Relaxed structures from a DFT study of an O vacancy near the interface of Al2SiO5 on GaN(0001)

They can include metastable forms and reference structures, such as a clean host or a free molecule. Learned potentials proposed many of the starting structures, and made any amorphous part.

A reaction's end (Al30Ga75H6N75O75Si15), relaxed in HSE06:
276
Lattice="11.4785 0 0 -0.4415 11.47 0 0.5053 -0.5656 23.5528" pbc="T T T"
N 3.588 0.938 0.041
N 7.242 8.619 0.048
N 0.473 1.676 0.069
N 2.708 3.974 0.092
N 8.081 5.563 0.08
N 10.289 7.857 0.074
N 0.998 10.149 0.053
N 9.382 10.885 0.085
Ga 8.458 0.74 0.494
Ga 5.387 1.508 0.5
Ga 7.578 3.743 0.548
Ga 3.646 7.545 0.548
Ga 4.521 4.526 0.583
Ga 1.431 5.308 0.641
Ga 9.876 6.02 0.629
Ga 6.701 6.839 0.63
Ga 5.856 9.848 0.57
Ga 2.819 10.571 0.609
Ga 2.247 2.206 0.702
Ga 10.686 3.011 0.655
Ga 0.592 8.342 0.665
Ga 8.939 9.094 0.732
Ga -0.331 11.393 0.727
N 8.467 0.701 2.479
N 5.397 1.457 2.482
N 7.597 3.748 2.516
N 3.619 7.57 2.54
N 5.848 9.892 2.535
N 2.292 2.203 2.625
N 10.686 2.989 2.598
N 4.514 4.506 2.554
N 1.428 5.303 2.59
N 9.825 6.048 2.58
N 6.724 6.819 2.586
N 0.563 8.341 2.596
N 8.946 9.11 2.647
N 2.758 10.628 2.567
N -0.347 11.389 2.643
Ga 6.714 0.199 3.179
Ga 3.646 0.936 3.208
Ga 8.906 2.477 3.185
Ga 5.835 3.237 3.174
Ga 2.755 4.007 3.205
Ga 11.141 4.774 3.225
Ga 8.043 5.531 3.192
Ga 4.948 6.295 3.181
Ga 1.886 7.071 3.241
Ga 10.273 7.825 3.241
Ga 7.154 8.601 3.215
Ga 4.082 9.349 3.187
Ga 1.002 10.124 3.244
Ga 9.345 10.911 3.232
Ga 0.525 1.712 3.26
N 6.714 0.192 5.141
N 8.915 2.471 5.14
N 5.83 3.237 5.133
N 8.041 5.526 5.147
N 4.945 6.294 5.138
N 3.63 0.941 5.165
N 0.53 1.706 5.203
N 2.742 3.998 5.162
N 11.136 4.765 5.17
N 1.866 7.068 5.184
N 10.263 7.833 5.186
N 7.15 8.598 5.166
N 4.069 9.357 5.15
N 0.983 10.128 5.188
N 9.354 10.904 5.176
Ga 11.567 -0.082 5.832
Ga 8.472 0.703 5.814
Ga 5.39 1.465 5.802
Ga 2.305 2.217 5.817
Ga 10.674 2.983 5.805
Ga 7.591 3.742 5.79
Ga 4.51 4.515 5.788
Ga 1.425 5.277 5.801
Ga 9.805 6.04 5.792
Ga 6.706 6.8 5.781
Ga 3.642 7.572 5.802
Ga 0.551 8.348 5.831
Ga 8.92 9.109 5.796
Ga 5.826 9.877 5.801
Ga 2.751 10.627 5.824
N 7.587 3.733 7.741
N 4.496 4.516 7.741
N 1.421 5.277 7.747
N 9.809 6.038 7.734
N 6.698 6.79 7.729
N 3.639 7.564 7.747
N 8.923 9.105 7.742
N 11.558 -0.09 7.792
N 8.476 0.702 7.765
N 5.375 1.473 7.753
N 2.291 2.209 7.783
N 10.672 2.98 7.757
N 0.559 8.36 7.782
N 5.818 9.876 7.756
N 2.738 10.623 7.786
Ga 6.701 0.203 8.384
Ga 3.63 0.932 8.421
Ga 0.508 1.701 8.394
Ga 8.909 2.485 8.428
Ga 5.818 3.26 8.411
Ga 2.741 4.008 8.392
Ga 11.135 4.765 8.364
Ga 8.032 5.519 8.363
Ga 4.94 6.286 8.416
Ga 1.881 7.059 8.388
Ga 10.258 7.829 8.357
Ga 7.152 8.575 8.353
Ga 4.055 9.332 8.422
Ga 9.336 10.882 8.422
Ga 0.979 10.142 8.469
N 6.682 0.219 10.322
N 11.147 4.761 10.32
N 8.046 5.504 10.284
N 1.887 7.052 10.32
N 10.288 7.815 10.288
N 7.145 8.554 10.284
N 3.617 0.927 10.382
N 0.485 1.691 10.359
N 8.939 2.483 10.395
N 5.781 3.285 10.356
N 2.712 4.005 10.359
N 4.931 6.265 10.384
N 4.048 9.3 10.374
N 9.301 10.878 10.383
N 0.967 10.168 10.484
Ga 9.802 6.043 10.844
Ga 2.262 2.205 10.884
Ga 6.72 6.767 10.909
Ga 0.562 8.318 10.926
Ga 5.835 9.857 10.858
Ga 11.473 -0.067 11.037
Ga 8.42 0.712 11.018
Ga 5.385 1.495 10.999
Ga 10.687 3.007 10.97
Ga 4.462 4.508 11.037
Ga 1.414 5.302 10.952
Ga 8.904 9.041 10.975
Ga 7.566 3.699 11.115
Ga 3.625 7.528 11.114
Ga 2.804 10.605 11.102
H 7.098 2.405 12.236
H 9.064 8.824 12.48
H 7.848 4.312 12.608
O 5.996 10.038 12.624
O 9.895 5.859 12.735
O 6.888 6.572 12.742
O 0.932 8.13 12.73
O 2.122 2.119 12.751
O 11.104 0.328 12.929
O 8.329 0.691 12.915
O 5.147 1.476 12.893
O 11.028 3.171 12.89
O 4.168 4.098 12.913
O 1.217 5.398 12.864
O 3.568 7.075 12.897
O 3.26 10.451 12.885
Al 0.528 1.793 13.539
Al 11.145 4.844 13.483
Al 8.31 5.699 13.539
Al 6.807 1.396 13.62
Al 3.692 2.172 13.644
Al 2.178 6.592 13.79
Al 9.581 -0.019 13.931
Si 6.454 9.939 14.11
Si 0.542 8.73 14.165
O 8.111 9.938 14.156
Si 4.289 4.694 14.436
Al 6.303 7.046 14.374
Si 2.809 10.768 14.373
O 10.488 8.839 14.469
O 1.329 10.087 14.471
O 3.177 0.862 14.701
O 8.791 4.531 14.781
O 5.557 5.55 14.827
O 8.092 7.06 14.754
O 6.445 -0.177 14.927
O 5.891 8.64 14.858
O 7.069 2.433 14.964
Al 8.884 8.588 15.004
O 4.05 3.195 15.134
O 2.979 5.474 15.097
O 1.145 7.457 15.057
O 0.656 1.78 15.229
O 11.22 5.205 15.279
O 9.703 0.622 15.492
O 3.607 10.316 15.803
Si 9.76 4.743 15.99
Al 0.13 6.709 16.448
Al 1.12 0.836 16.543
Si 6.699 2.46 16.494
Al 5.644 -0.342 16.569
O 8.817 9.238 16.551
O 5.337 1.521 16.76
Al 3.626 2.42 16.781
O 10.08 3.331 16.78
O 9.708 6.096 16.937
O 0.824 10.591 16.857
Al 9.523 1.372 16.983
O 1.827 3.493 16.96
Al 2.823 5.045 16.963
O 6.631 3.896 17.169
O 2.717 0.991 17.341
O 1.505 6.163 17.423
O 11.234 8.129 17.397
Al 2.704 10.652 17.375
O 7.793 1.624 17.461
Al 0.242 3.226 17.604
O 4.054 3.898 17.743
O 3.917 6.613 17.683
O 6.737 6.763 17.685
O 6.577 10.179 17.666
O 11.325 1.385 17.85
Si 0.441 9.43 17.943
Si 8.181 9.732 17.888
Al 8.439 6.739 18.23
O 2.075 9.065 18.172
O 4.27 10.829 18.156
O 9.358 -0.248 18.306
Al 2.438 7.326 18.446
Si 5.356 6.911 18.491
Al 5.617 4.103 18.57
O 8.376 8.448 18.873
O 11.303 4.113 19.03
Al 10.791 0.172 19.245
O 5.032 8.332 19.201
Al 5.485 10.082 19.171
O 11.269 10.206 19.164
Al 7.555 1.724 19.348
O 8.844 5.315 19.262
O 9.17 2.549 19.421
O 5.425 5.607 19.527
O 6.226 2.825 19.611
Si 9.791 4.089 19.613
O 7.088 0.074 19.936
O 2.079 6.97 20.049
O 10.713 0.92 20.892
O 5.352 10.026 21.054
O 10.18 3.809 21.237
O 1.746 -0.367 21.311
O 7.675 1.971 21.32
O 1.436 2.585 21.328
O 2.337 4.742 21.326
O 9.398 7.32 21.313
O 8.039 9.872 21.348
O 4.626 2.634 21.397
O 6.353 7.516 21.357
O 2.93 9.044 21.381
Al 9.452 2.153 21.515
Si 6.256 2.942 21.502
O 6.699 4.487 21.49
Al 5.679 5.89 21.507
O 0.298 6.038 21.482
Si 2.428 6.373 21.499
O 4.062 6.697 21.492
O 0.24 8.657 21.465
Si 6.748 10.81 21.468
Al 0.484 4.247 21.624
Al 4.615 8.457 21.566
Al 7.935 8.155 21.698
Al 0.847 1.007 21.768
Al 3.07 3.222 21.8
Si 1.524 9.6 21.833
Si 10.882 7.326 21.873
H 4.039 0.37 22.576
H 8.548 5.016 22.614
H 9.894 10.239 22.621
N 7.174 -0.33 23.245
N 9.473 1.947 23.417
N 6.325 2.7 23.408
N 2.326 6.537 23.375
N 11.696 4.183 23.537
N 5.482 5.728 23.53
N 4.634 8.755 23.511
